Simulation summary

the Pd3 S1(100) surface (Cmcm) (film thickness 14.6 Å) was studied in v2-sregTM, where its calculated electronic band gap equals 0.00 eV.
Cu2ZnGaTe4 (I-42m) was studied in r2SCAN meta-GGA, where its near-Fermi-level density of states (DOS, window half-width ≈ 0.4 eV) equals 0.435 states/eV per atom.
Within WC, Mn substituting for Ti in cubic SrTiO3 (Pm-3m) (1 in 8) (remark: doubtful: it includes the strain energy of another functional's geometry) is found to have a substitution energy of 4.33 eV.
Within GGA-PBEsol, Au1 Pd1 V1 (I4mm) is found to have a mean atomic volume of 14.7 A^3/atom.
Ba2AuAs (Fm-3m) was studied in HSE06 hybrid DFT, where its calculated electronic band gap equals 0.92 eV.
the Ge1 Ir1 La1(11-20) surface (P63/mmc) (film thickness 6.4 Å) was studied in r2SCAN meta-GGA, where its average nearest-neighbor distance equals 2.658 angstrom, its separation of the film's two opposite outermost atomic planes equals 4.311 angstrom and its min. internuclear distance equals 2.338 angstrom.
Within r2SCAN meta-GGA, neutral antisite In on the As sublattice (In_As) (site 3 of 3) in As3 Ga5 In1 Sb3 (Pm) (supercell size: 24 atoms, reference: pure elements) (remark: doubtful) is found to have a formation energy of 1.72 eV.
A neutral Ga interstitial (Ga_i) in As3 Ga2 In1 (P1) (supercell of 36 atoms) was studied in HSE06 hybrid DFT, where its calculated maximum gap around the Fermi energy equals 0.367 eV and its calculated E_LUMO − E_HOMO equals 0.000 eV.
Within HSE06 hybrid DFT, the In5 Ti2 Zr1(100) surface (I4/mmm) (film thickness 6.4 Å) (remark: doubtful: it includes the strain energy of another functional's geometry) is found to have a γ_surf of 1.34 J/m².
Within GGA-PBEsol, Sr3Ca3Sn10 (C2) is found to have a bulk elastic modulus of 38 GPa.
Co1 Hf1 Ni4 (F-43m) was studied in HISS, where its near-Fermi-level density of states (DOS, window half-width ≈ 0.4 eV) equals 0.345 states/eV per atom, its DOS spin polarization near EF equals -19.25 % and its maximum local spin moment equals 1.890 μ_B.
Lu substituting for Ca in CaCdPH (P63mc) (1 in 8) was studied in r2SCAN meta-GGA (remark: doubtful), where its substitution energy equals 1.04 eV.
Within HSE06 hybrid DFT, tantalum digermanide (Fmmm) is found to have a near-Fermi-level density of states (DOS, window half-width ≈ 0.4 eV) of 0.237 states/eV per atom.
the Co1 Ni3 Pt1(110) surface (I4mm) (film thickness 7.3 Å) was studied in GGA-PBEsol, where its net magnetization equals 0.82 Bohr magnetons per atom.
Within PBEsol+DMFT, Co1 Cr1 V2 (P4/mmm) is found to have a largest screened d-shell local moment in the paramagnetic phase of 0.467 μ_B and a largest instantaneous d-shell magnetic moment of 1.891 μ_B.
Within PET-OMat-S (machine-learned potential), a neutral Ta vacancy (V_Ta) (site 1 of 2) in a sheet of Mo1 S10 Ta2 W2 (supercell size: 30 atoms, reference: pure elements) is found to have a formation energy of 6.11 eV.
Within r2SCAN meta-GGA, the η-AuSn4(100) surface (Ccce) (film thickness 6.6 Å) is found to have an average nearest-neighbor distance of 2.701 angstrom, a separation of the film's two opposite outermost atomic planes of 4.529 angstrom and a min. internuclear distance of 2.690 angstrom.
A (100) film of Ir8 Mo1 (slab thickness ca. 8 Å, Miller indices {110} referred to the underlying cubic lattice) was studied in HSE06 hybrid DFT, where its near-Fermi-level density of states (DOS, window half-width ≈ 0.2 eV) equals 0.721 states/eV per atom.
Au1 Cd1 Zr2 (P21/m) was studied in PET-OMat-S (machine-learned potential), where its mean atomic volume equals 21.2 A^3/atom.
Within PET-MAD-S 1.6 (machine-learned potential), C1 Sc4 Sn2 (I4/mmm) is found to have a G_Hill of 36.76 GPa, a Hill-averaged Young's modulus of 95.26 GPa, a C11 of 166.1 GPa, a C12 of 30.65 GPa, a C13 of 34.59 GPa and a C33 of 167.3 GPa.
A Cd substitutional on Al (Cd_Al) (site 2 of 4) in Al4 In3 N8 Sc1 (P3m1) (with 25% cadmium) was studied in GGA-PBEsol (remark: doubtful: the cell isn't fully relaxed), where its calculated E_LUMO − E_HOMO equals 0.000 eV.
Within SCAN+rVV10, a Nb substitutional on Mo (Nb_Mo) (site 1 of 2) in ordered W0.5Mo0.5S2 (Cm) (1/6 substitution) (remark: doubtful) is found to have a total magnetic moment per cell of 0.119 μ_B and a maximum local spin moment of 0.030 μ_B.
Within HSE06 hybrid DFT, F6 Tl2 Zr1 (P-3m1) is found to have a calculated electronic band gap of 6.17 eV.
the Ga1 Te1 Y2(001) surface (Cmcm) (film thickness 10.3 Å) was studied in HSE06 hybrid DFT, where its near-Fermi-level density of states (DOS, window half-width ≈ 0.2 eV) equals 0.542 states/eV per atom.